Calculated properties

CuInAlGa3O8 (R3m) by DFT (PBEsol) -> formation energy -1.87 eV per atom